Relaxed structures from a DFT study of these cases:
- a 2-atom Ru cluster on Ge(100)-(2×1), with one H on each dimer atom
- a single Ru adatom on Ge(100)-(2×1), with one H on each dimer atom
- a 3-atom Ru cluster on Ge(100)-(2×1), with one H on each dimer atom

They can include metastable forms and reference structures, such as a clean host or a free molecule. Learned potentials proposed many of the starting structures, and made any amorphous part.

A slab (Ge56H24Ru), relaxed in r2SCAN+rVV10 with the first 32 atoms held:
81
Lattice="11.3135 0 0 0 11.3135 0 0 0 29.2" pbc="T T F"
H 3.676 0.85 2.007
H 9.33 0.848 2
H 4.807 1.982 2.007
H 10.466 1.984 2
H 0.845 3.676 2
H 6.504 3.679 2.007
H 1.981 4.812 2
H 7.635 4.81 2.007
H 3.673 6.505 2
H 9.332 6.507 2.007
H 4.81 7.641 2
H 10.464 7.638 2.007
H 0.847 9.335 2.007
H 6.502 9.333 2
H 1.979 10.467 2.007
H 7.638 10.469 2
Ge 2.827 0.002 2.937
Ge 8.484 0.002 2.937
Ge -0.001 2.83 2.937
Ge 5.656 2.83 2.937
Ge 2.827 5.659 2.937
Ge 8.484 5.659 2.937
Ge -0.001 8.487 2.937
Ge 5.656 8.487 2.937
Ge 1.413 1.416 4.352
Ge 7.07 1.416 4.352
Ge 4.241 4.244 4.352
Ge 9.898 4.244 4.352
Ge 1.413 7.073 4.352
Ge 7.07 7.073 4.352
Ge 4.241 9.901 4.352
Ge 9.898 9.901 4.352
Ge 11.282 0.032 5.742
Ge 2.858 8.456 5.742
Ge 2.806 2.843 5.77
Ge 8.5 2.814 5.752
Ge 0.02 5.646 5.77
Ge 5.64 5.675 5.752
Ge 8.47 8.507 5.775
Ge 5.67 11.295 5.775
Ge 1.413 9.901 7.037
Ge 4.225 1.402 7.131
Ge 7.07 4.244 7.088
Ge 9.914 7.087 7.131
Ge 9.892 1.424 7.237
Ge 4.247 7.064 7.237
Ge 1.413 4.244 7.257
Ge 7.07 9.901 7.27
Ge 5.656 2.83 8.459
Ge 8.483 5.658 8.459
Ge 0.049 8.536 8.486
Ge 2.778 11.266 8.486
Ge 8.512 0.002 8.711
Ge 0.002 2.812 8.701
Ge 2.824 5.676 8.701
Ge 5.628 8.487 8.711
Ge 6.988 1.482 10.013
Ge 4.308 4.162 10.011
Ge 9.832 4.327 10.011
Ge 7.152 7.006 10.014
Ge 1.399 1.259 10.084
Ge 1.427 7.229 10.084
Ge 4.072 9.894 10.092
Ge 10.068 9.908 10.093
Ru 1.413 9.901 10.834
Ge 5.092 0.507 11.257
Ge 3.331 2.268 11.252
Ge 7.954 3.361 11.278
Ge 6.186 5.127 11.278
Ge 10.809 6.22 11.252
Ge 9.048 7.981 11.257
Ge 11.163 0.176 11.85
Ge 2.977 8.312 11.849
H 0.745 9.21 12.089
H 2.082 10.592 12.089
H 5.468 0.149 12.706
H 2.969 2.644 12.7
H 8.332 2.985 12.72
H 5.808 5.504 12.72
H 11.172 5.844 12.701
H 8.672 8.339 12.707

A slab (Ge56H24Ru), relaxed in PBEsol with the first 32 atoms held:
81
Lattice="11.3135 0 0 0 11.3135 0 0 0 29.2" pbc="T T F"
H 3.676 0.85 2.007
H 9.33 0.848 2
H 4.807 1.982 2.007
H 10.466 1.984 2
H 0.845 3.676 2
H 6.504 3.679 2.007
H 1.981 4.812 2
H 7.635 4.81 2.007
H 3.673 6.505 2
H 9.332 6.507 2.007
H 4.81 7.641 2
H 10.464 7.638 2.007
H 0.847 9.335 2.007
H 6.502 9.333 2
H 1.979 10.467 2.007
H 7.638 10.469 2
Ge 2.827 0.002 2.937
Ge 8.484 0.002 2.937
Ge -0.001 2.83 2.937
Ge 5.656 2.83 2.937
Ge 2.827 5.659 2.937
Ge 8.484 5.659 2.937
Ge -0.001 8.487 2.937
Ge 5.656 8.487 2.937
Ge 1.413 1.416 4.352
Ge 7.07 1.416 4.352
Ge 4.241 4.244 4.352
Ge 9.898 4.244 4.352
Ge 1.413 7.073 4.352
Ge 7.07 7.073 4.352
Ge 4.241 9.901 4.352
Ge 9.898 9.901 4.352
Ge 11.281 0.033 5.745
Ge 2.859 8.455 5.746
Ge 2.807 2.844 5.778
Ge 8.501 2.812 5.756
Ge 0.019 5.644 5.778
Ge 5.638 5.676 5.755
Ge 8.469 8.508 5.78
Ge 5.671 11.295 5.779
Ge 1.413 9.901 7.043
Ge 4.223 1.397 7.143
Ge 7.07 4.245 7.095
Ge 9.917 7.091 7.143
Ge 9.891 1.422 7.247
Ge 4.248 7.066 7.247
Ge 1.413 4.245 7.276
Ge 7.07 9.901 7.282
Ge 5.656 2.83 8.47
Ge 8.484 5.659 8.47
Ge 0.051 8.539 8.505
Ge 2.775 11.263 8.505
Ge 0.005 2.8 8.721
Ge 2.821 5.688 8.721
Ge 5.621 8.493 8.727
Ge 8.518 11.309 8.727
Ge 6.989 1.48 10.026
Ge 4.306 4.164 10.024
Ge 9.833 4.325 10.024
Ge 7.151 7.008 10.026
Ge 1.394 1.24 10.12
Ge 1.432 7.248 10.12
Ge 4.058 9.886 10.126
Ge 10.081 9.916 10.126
Ru 1.413 9.901 10.809
Ge 5.088 0.51 11.27
Ge 3.333 2.266 11.267
Ge 7.951 3.363 11.293
Ge 6.188 5.126 11.293
Ge 10.807 6.223 11.267
Ge 9.051 7.979 11.27
Ge 11.174 0.156 11.896
Ge 2.966 8.333 11.896
H 0.746 9.226 12.084
H 2.08 10.576 12.084
H 5.464 0.156 12.734
H 2.976 2.643 12.73
H 8.33 2.986 12.747
H 5.81 5.503 12.747
H 11.164 5.846 12.729
H 8.675 8.332 12.734

A slab (Ge56H24Ru), relaxed in rev-vdW-DF2 with the first 32 atoms held:
81
Lattice="11.3135 0 0 0 11.3135 0 0 0 29.2" pbc="T T F"
H 3.676 0.85 2.007
H 9.33 0.848 2
H 4.807 1.982 2.007
H 10.466 1.984 2
H 0.845 3.676 2
H 6.504 3.679 2.007
H 1.981 4.812 2
H 7.635 4.81 2.007
H 3.673 6.505 2
H 9.332 6.507 2.007
H 4.81 7.641 2
H 10.464 7.638 2.007
H 0.847 9.335 2.007
H 6.502 9.333 2
H 1.979 10.467 2.007
H 7.638 10.469 2
Ge 2.827 0.002 2.937
Ge 8.484 0.002 2.937
Ge -0.001 2.83 2.937
Ge 5.656 2.83 2.937
Ge 2.827 5.659 2.937
Ge 8.484 5.659 2.937
Ge -0.001 8.487 2.937
Ge 5.656 8.487 2.937
Ge 1.413 1.416 4.352
Ge 7.07 1.416 4.352
Ge 4.241 4.244 4.352
Ge 9.898 4.244 4.352
Ge 1.413 7.073 4.352
Ge 7.07 7.073 4.352
Ge 4.241 9.901 4.352
Ge 9.898 9.901 4.352
Ge 11.285 0.029 5.778
Ge 2.811 2.84 5.807
Ge 8.499 2.814 5.786
Ge 0.015 5.648 5.807
Ge 5.64 5.674 5.786
Ge 2.855 8.46 5.779
Ge 8.472 8.504 5.809
Ge 5.667 11.298 5.809
Ge 1.413 9.901 7.116
Ge 4.22 1.395 7.209
Ge 7.07 4.245 7.158
Ge 9.919 7.094 7.209
Ge 9.892 1.421 7.298
Ge 1.413 4.245 7.323
Ge 4.248 7.067 7.298
Ge 7.07 9.901 7.331
Ge 5.656 2.829 8.563
Ge 8.484 5.66 8.563
Ge 0.052 8.541 8.609
Ge 2.774 11.262 8.609
Ge 0.009 2.8 8.796
Ge 2.817 5.688 8.796
Ge 5.62 8.498 8.805
Ge 8.519 11.304 8.806
Ge 6.995 1.474 10.14
Ge 4.3 4.17 10.137
Ge 9.839 4.318 10.137
Ge 7.144 7.015 10.14
Ge 1.385 1.248 10.24
Ge 1.441 7.24 10.24
Ge 4.063 9.878 10.25
Ge 10.076 9.925 10.25
Ru 1.413 9.901 10.99
Ge 5.101 0.502 11.422
Ge 3.324 2.279 11.419
Ge 7.961 3.353 11.441
Ge 6.179 5.136 11.441
Ge 10.816 6.21 11.419
Ge 9.039 7.987 11.423
Ge 11.154 0.181 12.057
Ge 2.985 8.308 12.057
H 0.732 9.207 12.258
H 2.094 10.596 12.258
H 5.495 0.136 12.886
H 2.954 2.675 12.88
H 8.355 2.961 12.895
H 5.785 5.527 12.895
H 11.186 5.813 12.88
H 8.645 8.352 12.886

A slab (Ge56H24Ru2), relaxed in r2SCAN+rVV10 with the first 32 atoms held:
82
Lattice="11.3135 0 0 0 11.3135 0 0 0 29.2" pbc="T T F"
H 3.676 0.85 2.007
H 9.33 0.848 2
H 4.807 1.982 2.007
H 10.466 1.984 2
H 0.845 3.676 2
H 6.504 3.679 2.007
H 1.981 4.812 2
H 7.635 4.81 2.007
H 3.673 6.505 2
H 9.332 6.507 2.007
H 4.81 7.641 2
H 10.464 7.638 2.007
H 0.847 9.335 2.007
H 6.502 9.333 2
H 1.979 10.467 2.007
H 7.638 10.469 2
Ge 2.827 0.002 2.937
Ge 8.484 0.002 2.937
Ge -0.001 2.83 2.937
Ge 5.656 2.83 2.937
Ge 2.827 5.659 2.937
Ge 8.484 5.659 2.937
Ge -0.001 8.487 2.937
Ge 5.656 8.487 2.937
Ge 1.413 1.416 4.352
Ge 7.07 1.416 4.352
Ge 4.241 4.244 4.352
Ge 9.898 4.244 4.352
Ge 1.413 7.073 4.352
Ge 7.07 7.073 4.352
Ge 4.241 9.901 4.352
Ge 9.898 9.901 4.352
Ge 0.035 5.626 5.74
Ge 8.438 8.531 5.737
Ge 11.29 0.033 5.765
Ge 8.488 2.817 5.76
Ge 2.797 2.862 5.784
Ge 5.637 5.674 5.759
Ge 2.864 8.444 5.767
Ge 5.693 11.288 5.759
Ge 9.837 7.03 6.994
Ge 4.279 1.429 7.093
Ge 7.052 4.244 7.11
Ge 1.395 9.872 7.085
Ge 9.896 1.439 7.234
Ge 1.43 4.303 7.286
Ge 4.254 7.05 7.26
Ge 7.093 9.916 7.268
Ge 11.264 8.373 8.383
Ge 2.913 11.241 8.437
Ge 5.644 2.84 8.511
Ge 8.491 5.659 8.454
Ge 8.552 -0.001 8.713
Ge 11.289 2.884 8.68
Ge 5.68 8.463 8.69
Ge 2.789 5.765 8.794
Ge 1.459 1.324 9.862
Ge 7.07 1.517 10.003
Ge 9.861 4.389 10.027
Ge 7.184 7.007 10.009
Ge 10.087 9.816 9.99
Ge 4.279 4.199 10.081
Ge 1.364 7.401 10.091
Ge 4.213 9.874 10.103
Ru 1.346 10.034 10.074
Ge 5.194 0.536 11.231
Ge 3.361 2.208 11.267
Ge 8.001 3.393 11.28
Ge 6.22 5.139 11.29
Ge 10.838 6.275 11.277
Ge 9.052 7.991 11.275
Ge 11.091 0.328 11.629
Ge 2.627 9.578 12.008
Ru 1.987 0.549 12.346
H 5.578 0.163 12.673
H 8.374 3.005 12.719
H 5.876 5.547 12.733
H 11.184 5.857 12.717
H 8.638 8.404 12.698
H 3.009 8.459 12.974
H 2.012 1.438 13.68
H 2.109 11.099 13.756

A slab (Ge56H24Ru2), relaxed in PBEsol with the first 32 atoms held:
82
Lattice="11.3135 0 0 0 11.3135 0 0 0 29.2" pbc="T T F"
H 3.676 0.85 2.007
H 9.33 0.848 2
H 4.807 1.982 2.007
H 10.466 1.984 2
H 0.845 3.676 2
H 6.504 3.679 2.007
H 1.981 4.812 2
H 7.635 4.81 2.007
H 3.673 6.505 2
H 9.332 6.507 2.007
H 4.81 7.641 2
H 10.464 7.638 2.007
H 0.847 9.335 2.007
H 6.502 9.333 2
H 1.979 10.467 2.007
H 7.638 10.469 2
Ge 2.827 0.002 2.937
Ge 8.484 0.002 2.937
Ge -0.001 2.83 2.937
Ge 5.656 2.83 2.937
Ge 2.827 5.659 2.937
Ge 8.484 5.659 2.937
Ge -0.001 8.487 2.937
Ge 5.656 8.487 2.937
Ge 1.413 1.416 4.352
Ge 7.07 1.416 4.352
Ge 4.241 4.244 4.352
Ge 9.898 4.244 4.352
Ge 1.413 7.073 4.352
Ge 7.07 7.073 4.352
Ge 4.241 9.901 4.352
Ge 9.898 9.901 4.352
Ge 0.04 5.618 5.743
Ge 8.433 8.535 5.742
Ge 11.29 0.034 5.782
Ge 8.488 2.818 5.761
Ge 2.79 2.862 5.787
Ge 5.638 5.673 5.759
Ge 2.858 8.458 5.777
Ge 5.704 11.278 5.762
Ge 9.827 7.017 6.987
Ge 4.285 1.427 7.085
Ge 7.052 4.242 7.116
Ge 1.399 9.883 7.126
Ge 9.875 1.435 7.251
Ge 1.425 4.295 7.302
Ge 4.257 7.057 7.252
Ge 7.102 9.919 7.294
Ge 11.241 8.377 8.375
Ge 5.641 2.837 8.515
Ge 8.485 5.662 8.467
Ge 2.935 11.276 8.484
Ge 11.258 2.891 8.696
Ge 5.671 8.469 8.699
Ge 8.541 0.008 8.769
Ge 2.778 5.791 8.779
Ge 1.412 1.329 9.883
Ge 4.311 4.259 10.04
Ge 7.201 7.037 10.018
Ge 10.14 9.842 10.009
Ge 6.992 1.503 10.056
Ge 9.843 4.397 10.053
Ge 1.371 7.428 10.08
Ru 1.408 10.041 10.069
Ge 4.2 9.828 10.187
Ge 5.078 0.536 11.325
Ge 3.332 2.382 11.33
Ge 7.969 3.394 11.301
Ge 6.231 5.172 11.297
Ge 10.847 6.292 11.282
Ge 9.077 8.017 11.284
Ge 11.218 0.165 11.813
Ge 2.578 9.391 12.051
Ru 2.241 0.442 12.157
H 5.604 0.202 12.742
H 5.845 5.569 12.744
H 11.21 5.878 12.733
H 8.655 8.415 12.723
H 8.347 3.026 12.758
H 2.85 8.169 12.952
H 1.603 1.053 13.473
H 2.961 0.15 13.568

A slab (Ge56H24Ru2), relaxed in rev-vdW-DF2 with the first 32 atoms held:
82
Lattice="11.3135 0 0 0 11.3135 0 0 0 29.2" pbc="T T F"
H 3.676 0.85 2.007
H 9.33 0.848 2
H 4.807 1.982 2.007
H 10.466 1.984 2
H 0.845 3.676 2
H 6.504 3.679 2.007
H 1.981 4.812 2
H 7.635 4.81 2.007
H 3.673 6.505 2
H 9.332 6.507 2.007
H 4.81 7.641 2
H 10.464 7.638 2.007
H 0.847 9.335 2.007
H 6.502 9.333 2
H 1.979 10.467 2.007
H 7.638 10.469 2
Ge 2.827 0.002 2.937
Ge 8.484 0.002 2.937
Ge -0.001 2.83 2.937
Ge 5.656 2.83 2.937
Ge 2.827 5.659 2.937
Ge 8.484 5.659 2.937
Ge -0.001 8.487 2.937
Ge 5.656 8.487 2.937
Ge 1.413 1.416 4.352
Ge 7.07 1.416 4.352
Ge 4.241 4.244 4.352
Ge 9.898 4.244 4.352
Ge 1.413 7.073 4.352
Ge 7.07 7.073 4.352
Ge 4.241 9.901 4.352
Ge 9.898 9.901 4.352
Ge 11.293 0.031 5.801
Ge 8.485 2.82 5.796
Ge 2.796 2.861 5.82
Ge 0.034 5.627 5.78
Ge 5.641 5.67 5.794
Ge 2.863 8.446 5.797
Ge 8.434 8.535 5.777
Ge 5.69 11.289 5.795
Ge 9.827 7.027 7.072
Ge 4.278 1.432 7.169
Ge 7.048 4.24 7.189
Ge 1.401 9.873 7.158
Ge 9.894 1.438 7.295
Ge 4.251 7.046 7.316
Ge 7.086 9.918 7.34
Ge 1.427 4.299 7.355
Ge 11.279 8.369 8.499
Ge 5.641 2.834 8.633
Ge 8.488 5.656 8.573
Ge 2.935 11.213 8.554
Ge 11.291 2.872 8.782
Ge 5.662 8.465 8.786
Ge 8.556 11.309 8.81
Ge 2.78 5.774 8.884
Ge 1.462 1.308 10.001
Ge 7.072 1.5 10.149
Ge 7.172 7.018 10.146
Ge 10.103 9.839 10.134
Ge 4.266 4.212 10.207
Ge 9.871 4.383 10.167
Ge 1.397 7.417 10.247
Ru 1.346 10.038 10.228
Ge 4.181 9.835 10.27
Ge 5.185 0.512 11.406
Ge 10.854 6.274 11.439
Ge 9.047 8.007 11.437
Ge 3.355 2.238 11.47
Ge 8.007 3.385 11.452
Ge 6.207 5.147 11.462
Ge 11.04 0.381 11.844
Ge 2.55 9.564 12.216
Ru 1.955 0.562 12.528
H 5.603 0.129 12.858
H 8.4 2.984 12.903
H 5.848 5.571 12.916
H 11.21 5.845 12.895
H 8.619 8.429 12.874
H 2.967 8.428 13.177
H 1.895 1.493 13.847
H 2.046 11.127 13.964

A slab (Ge56H24Ru3), relaxed in r2SCAN+rVV10 with the first 32 atoms held:
83
Lattice="11.3135 0 0 0 11.3135 0 0 0 29.2" pbc="T T F"
H 3.676 0.85 2.007
H 9.33 0.848 2
H 4.807 1.982 2.007
H 10.466 1.984 2
H 0.845 3.676 2
H 6.504 3.679 2.007
H 1.981 4.812 2
H 7.635 4.81 2.007
H 3.673 6.505 2
H 9.332 6.507 2.007
H 4.81 7.641 2
H 10.464 7.638 2.007
H 0.847 9.335 2.007
H 6.502 9.333 2
H 1.979 10.467 2.007
H 7.638 10.469 2
Ge 2.827 0.002 2.937
Ge 8.484 0.002 2.937
Ge -0.001 2.83 2.937
Ge 5.656 2.83 2.937
Ge 2.827 5.659 2.937
Ge 8.484 5.659 2.937
Ge -0.001 8.487 2.937
Ge 5.656 8.487 2.937
Ge 1.413 1.416 4.352
Ge 7.07 1.416 4.352
Ge 4.241 4.244 4.352
Ge 9.898 4.244 4.352
Ge 1.413 7.073 4.352
Ge 7.07 7.073 4.352
Ge 4.241 9.901 4.352
Ge 9.898 9.901 4.352
Ge 11.293 0.017 5.721
Ge 8.494 8.491 5.75
Ge 8.483 2.829 5.769
Ge 2.814 2.852 5.756
Ge 0.007 5.656 5.779
Ge 5.638 5.664 5.765
Ge 2.855 8.456 5.773
Ge 5.68 11.282 5.757
Ge 4.254 1.41 7.091
Ge 1.367 9.88 7.064
Ge 9.929 1.432 7.181
Ge 7.042 4.245 7.159
Ge 1.433 4.264 7.237
Ge 9.903 7.099 7.161
Ge 7.126 9.908 7.22
Ge 4.238 7.025 7.286
Ge 2.624 0.158 8.354
Ge 5.659 2.754 8.532
Ge 8.374 5.772 8.526
Ge 11.237 2.929 8.638
Ge 0.102 8.441 8.554
Ge 5.715 8.476 8.647
Ge 8.651 11.252 8.642
Ge 2.91 5.521 8.782
Ge 7.273 1.502 9.91
Ge 1.301 1.446 9.98
Ge 9.793 4.414 9.981
Ge 1.5 7.049 10.077
Ge 10.059 9.787 10.094
Ge 3.425 10.117 10.127
Ge 4.314 3.934 10.177
Ge 7.093 7.018 10.315
Ru 5.369 8.973 10.947
Ge 6.057 11.158 11.15
Ge 8.058 3.339 11.306
Ge 10.876 6.158 11.31
Ge 6.192 4.983 11.385
Ge 9.114 7.916 11.382
Ru 1.823 9.028 11.404
Ge 3.092 2.143 11.481
Ge 0.414 11.012 11.454
Ru 4.006 11.24 12.269
H 11 0.377 12.632
H 2.447 3.043 12.561
H 5.067 1.062 12.685
H 8.513 2.851 12.689
H 11.2 5.647 12.724
Ge 3.687 8.783 12.703
H 8.81 8.332 12.832
H 5.857 5.295 12.854
H 3.216 0.86 13.317

A slab (Ge56H24Ru3), relaxed in PBEsol with the first 32 atoms held:
83
Lattice="11.3135 0 0 0 11.3135 0 0 0 29.2" pbc="T T F"
H 3.676 0.85 2.007
H 9.33 0.848 2
H 4.807 1.982 2.007
H 10.466 1.984 2
H 0.845 3.676 2
H 6.504 3.679 2.007
H 1.981 4.812 2
H 7.635 4.81 2.007
H 3.673 6.505 2
H 9.332 6.507 2.007
H 4.81 7.641 2
H 10.464 7.638 2.007
H 0.847 9.335 2.007
H 6.502 9.333 2
H 1.979 10.467 2.007
H 7.638 10.469 2
Ge 2.827 0.002 2.937
Ge 8.484 0.002 2.937
Ge -0.001 2.83 2.937
Ge 5.656 2.83 2.937
Ge 2.827 5.659 2.937
Ge 8.484 5.659 2.937
Ge -0.001 8.487 2.937
Ge 5.656 8.487 2.937
Ge 1.413 1.416 4.352
Ge 7.07 1.416 4.352
Ge 4.241 4.244 4.352
Ge 9.898 4.244 4.352
Ge 1.413 7.073 4.352
Ge 7.07 7.073 4.352
Ge 4.241 9.901 4.352
Ge 9.898 9.901 4.352
Ge 11.288 0.019 5.726
Ge 8.482 2.832 5.778
Ge 2.815 2.853 5.756
Ge 0.002 5.662 5.789
Ge 5.642 5.659 5.766
Ge 2.858 8.452 5.776
Ge 8.5 8.488 5.757
Ge 5.69 11.275 5.762
Ge 4.271 1.42 7.088
Ge 1.36 9.871 7.066
Ge 9.919 1.425 7.199
Ge 1.43 4.258 7.239
Ge 7.048 4.254 7.18
Ge 9.908 7.11 7.191
Ge 7.14 9.907 7.24
Ge 4.237 7.01 7.29
Ge 2.609 0.182 8.327
Ge 5.675 2.749 8.554
Ge 11.222 2.939 8.646
Ge 8.343 5.815 8.56
Ge 0.129 8.437 8.598
Ge 5.712 8.466 8.648
Ge 8.672 11.233 8.69
Ge 2.926 5.487 8.79
Ge 7.284 1.494 9.944
Ge 1.307 1.458 9.984
Ge 9.777 4.433 9.99
Ge 1.525 7.008 10.095
Ge 3.421 10.118 10.082
Ge 4.325 3.912 10.208
Ge 10.109 9.787 10.162
Ge 7.079 7.056 10.391
Ru 5.348 8.961 10.945
Ge 6.045 11.149 11.188
Ge 8.06 3.347 11.333
Ge 10.888 6.152 11.335
Ge 6.195 4.984 11.414
Ge 9.14 7.912 11.429
Ru 1.836 9.007 11.37
Ge 3.103 2.107 11.502
Ge 0.504 11.018 11.5
Ru 3.955 11.184 12.249
H 2.466 3.012 12.6
H 11.105 0.378 12.704
H 4.941 1.058 12.726
H 8.533 2.861 12.723
Ge 3.685 8.731 12.688
H 11.218 5.617 12.751
H 5.849 5.275 12.899
H 8.849 8.316 12.898
H 3.091 0.763 13.287

A slab (Ge56H24Ru3), relaxed in rev-vdW-DF2 with the first 32 atoms held:
83
Lattice="11.3135 0 0 0 11.3135 0 0 0 29.2" pbc="T T F"
H 3.676 0.85 2.007
H 9.33 0.848 2
H 4.807 1.982 2.007
H 10.466 1.984 2
H 0.845 3.676 2
H 6.504 3.679 2.007
H 1.981 4.812 2
H 7.635 4.81 2.007
H 3.673 6.505 2
H 9.332 6.507 2.007
H 4.81 7.641 2
H 10.464 7.638 2.007
H 0.847 9.335 2.007
H 6.502 9.333 2
H 1.979 10.467 2.007
H 7.638 10.469 2
Ge 2.827 0.002 2.937
Ge 8.484 0.002 2.937
Ge -0.001 2.83 2.937
Ge 5.656 2.83 2.937
Ge 2.827 5.659 2.937
Ge 8.484 5.659 2.937
Ge -0.001 8.487 2.937
Ge 5.656 8.487 2.937
Ge 1.413 1.416 4.352
Ge 7.07 1.416 4.352
Ge 4.241 4.244 4.352
Ge 9.898 4.244 4.352
Ge 1.413 7.073 4.352
Ge 7.07 7.073 4.352
Ge 4.241 9.901 4.352
Ge 9.898 9.901 4.352
Ge 11.292 0.017 5.757
Ge 8.48 2.835 5.807
Ge 2.818 2.852 5.789
Ge 0.001 5.661 5.815
Ge 5.645 5.658 5.798
Ge 2.856 8.454 5.808
Ge 8.494 8.49 5.787
Ge 5.684 11.277 5.794
Ge 1.36 9.87 7.133
Ge 4.267 1.417 7.159
Ge 9.922 1.428 7.248
Ge 7.044 4.249 7.244
Ge 9.901 7.105 7.241
Ge 1.436 4.266 7.295
Ge 4.241 7.015 7.346
Ge 7.128 9.905 7.3
Ge 2.604 0.179 8.435
Ge 8.344 5.811 8.649
Ge 5.673 2.744 8.651
Ge 11.229 2.941 8.723
Ge 0.121 8.421 8.671
Ge 5.695 8.473 8.754
Ge 8.67 11.235 8.755
Ge 2.932 5.498 8.877
Ge 1.289 1.462 10.118
Ge 7.293 1.486 10.057
Ge 9.8 4.44 10.105
Ge 1.556 7.049 10.209
Ge 10.092 9.779 10.247
Ge 3.42 10.135 10.23
Ge 4.322 3.915 10.327
Ge 7.083 7.046 10.513
Ru 5.351 8.943 11.082
Ge 6.095 11.128 11.369
Ge 8.091 3.331 11.48
Ge 10.927 6.159 11.489
Ge 6.196 4.975 11.573
Ge 9.14 7.916 11.578
Ru 1.849 9.022 11.567
Ge 0.444 11.019 11.646
Ge 3.101 2.113 11.654
Ru 3.975 11.179 12.415
H 10.988 0.411 12.807
H 2.468 3.027 12.756
H 4.921 1.077 12.935
H 8.585 2.821 12.862
H 11.262 5.595 12.9
Ge 3.714 8.686 12.879
H 8.838 8.36 13.04
H 5.834 5.28 13.058
H 3.054 0.695 13.469
